Computed values

## AlIn2Sb3 [I-4m2]
SCAN results
atomic volume: 33 Å³/atom

## GaIn2N5Sc2 [R3m], under biaxial strain of -0.75% in the (0001) plane
BLYP results
atomic volume: 12 Å³/atom

## O2Sn [P6_222]
PBE results
conduction-band effective mass: 0.36 m₀
measured: O2Sn (P42/mnm): electron mass 0.3 m_e (density-of-states)

## Co2GeNi6Si3 [P3m1], at 15 GPa
PBEsol results
N(E) within ~0.4 eV of E_F: 0.584 states/eV per atom

## CoSiTi [P-62m], under biaxial strain of -2.4% in the (11-20) plane
PBE results
atomic volume: 13 Å³/atom

## Ta3V [P2/m], under biaxial strain of -0.8% in the (001) plane
PBEsol results
lattice parameter a: 2.780 Å
cell parameter along the b axis: 4.484 Å
unit cell dimension c: 5.377 Å
calculated density: 14.94 g cm⁻³
avg. NN distance r_NN: 2.745 Å
smallest first-neighbour distance of tantalum: 2.733 Å

## Co3Fe13 [P4/mmm], under biaxial strain of -3% in the (001) plane
PBE results
lattice parameter a: 5.532 Å
unit cell dimension c: 5.915 Å
calculated density: 8.283 g cm⁻³
avg. NN distance r_NN: 2.449 Å
smallest first-neighbour distance of iron: 2.446 Å
d_max from Fe to its first coordination shell: 2.458 Å

## CNNb2 [R-3m]
SevenNet-l3i5 (machine-learned potential) results
atomic volume: 11 Å³/atom